[HSE06 ΔSCF] amorphous HfO2 on amorphous InGa3Zn2O8, O atom (bonded to 1 Ga at 1.82 Å and 2 Zn at 1.84 to 1.94 Å; 1.3 Å into the amorphous InGa3Zn2O8 from the interface) in a stack (remark: atoms' shifts narrowly missed their lab check; one small model of the interface): O 1s binding energy shift relative to the average inside the amorphous InGa3Zn2O8 = -1.07 eV
[HSE06 on r²SCAN+rVV10 geometries] polar o-phase (Pca21) HfO2 (100) film with 6 layers of metal ions and vacuum on both sides, polar axis c, with 1 HCl taken up on each face per 25 Å² cell (remark: this method missed its lab check; sensitive to the arrangement of H; the k-mesh can miss a band edge): ionisation potential from the bulk valence band maximum averaged over the two faces = 9.25 eV
[DFT-r2SCAN] amorphous InGaZnO4 (cooled at 270 K/ps), Ga atom (neighbours O at 1.80, 1.81 and 1.90 Å; nearest metal Ga at 2.83 Å; 1.53 Å from the defect) with the most spin in its sphere at an O vacancy (charge +1; the missing O was bonded to 1 In and 2 Ga; nearest metals Ga at 1.5 Å, Ga at 1.7 Å, In at 2.4 Å, In at 3.4 Å and In at 3.7 Å) (remark: a learned potential made the glass; this form is never the stable one in HSE06): s-projected atomic spin population (PAW sphere) = 0.065 electrons, p component of the local spin magnetization in the PAW sphere = 0.087 electrons, d-orbital spin population in the atom's PAW sphere = 0.008 electrons
[DFT-r2SCAN] an interstitial O2 molecule in amorphous In2O3, at a site beside a void where it rests at charge 0 as a triplet O2 molecule, with O bonded to no metal, and O bonded to no metal (remark: a learned potential made the glass; not checked against measurements, and a related check on crystals missed; one site in one model; in a larger cell the conduction band may take its electrons; includes a lasting rearrangement of the glass): effective correlation energy U_eff = -0.53 eV
[r²SCAN-D4//ωB97X-D3(BJ)] product complex of the gas-phase reaction Ru(EtCp)2 + SiH(NH2)3 → RuH(EtCp) + Si(NH2)3(cyclo[C(CH2CH3)CHCHCHCH]), singlet; second reactant: a molecular model of a hydride on nitride; surface modeled: silicon nitride (remark: not checked against measurements): ΔH_298 with respect to the isolated reactants = 78.5 kJ/mol
[r²SCAN+rVV10] a 3-atom Rh cluster on monolayer MoTe2 (remark: this method missed its lab check; reactions weren't searched for, so a lower one may exist): energy of the configuration with broken surface bonds relative to the lowest-energy intact one = -2.26 eV
[PBEsol + Kubo-Greenwood] AlRu (space group Pm-3m, cubic), randomly placed F atoms on Ru sites, 2.8 per 100 lattice sites, or 6% of the Ru sites, atoms at rest, averaged over directions (remark: not checked against measurements; many defects may have changed form on relaxing): ρ_0 = 30.9 micro-ohm cm, specific residual resistivity of the defects ρ_0/c = 11 μΩ cm per % of sites
[transition-state theory on HSE06-D3(BJ)//r²SCAN+rVV10] amorphous SiO2 with 4.1×10¹⁴ OH/cm², HfCl4 adsorbed on a full inhibitor layer of 1,2,4-triazole (bound by triazole + OH* → C2H2N3* + H2O; 3.4 per nm²), less one molecule per cell,, 1.45 nm² cell (remark: not checked against measurements; one patch of a glass that a learned potential made; the slab has a lower form; with estimated vibrations): Arrhenius E_des for intact molecular desorption at 250 °C = 1.69 eV, log10 of the rate coefficient for molecular desorption in s⁻¹ at 150 °C = -1.5, log10 of the rate coefficient for molecular desorption in s⁻¹ at 250 °C = 2.4, log10 of the rate coefficient for molecular desorption in s⁻¹ at 350 °C = 5.0